Calculated properties

H interstitial near the interface of coherent Si0.75Ge0.25 on Si(001), depth 6.8 Å in Si (interface 1), bonded to 2 Si in charge state +1 and to 1 Si in charge state -1 | HISS (remark: one site in one model; the same calculation in HSE06 missed its lab check) | +1/-1 trap level above the Si0.75Ge0.25 valence band edge: 0.77 eV
polar orthorhombic (Pca21) ZrO2 with Y on 6.25% of the cation sites and compensating vacancies on 1.56% of the O sites, (111) film at +2% biaxial strain, one quasi-random Zr30Y2O63 cell | r2SCAN+rVV10 (remark: not checked against measurements) | a: 5.319 Å | unit-cell parameter b: 5.119 Å | c-axis lattice constant: 5.144 Å
Al0.75Sc0.25N, layered hexagonal, buckling suppressed by constraint, Ga dopant on 16.7% of cation sites, Al28Sc12Ga8N48 SQS supercell, one configuration, coherent with wurtzite (0001) at +2% biaxial strain | DFT-LDA (remark: not checked against measurements) | ΔE relative to the wurtzite film: 169.7 meV per formula unit
bond scission in SiH2Cl2* yielding SiH2Cl* + Cl* on Si-terminated HfSi(210) (axes chosen so that b < c < a) | r2SCAN+rVV10//rev-vdW-DF2 (remark: the same calculation in rev-vdW-DF2 missed its lab check; it probably has a faster way to split) | activation energy (Ea) relative to the adsorbed reactant state: 0.16 eV | apparent activation barrier, referenced to the gas-phase reactant: -1.60 eV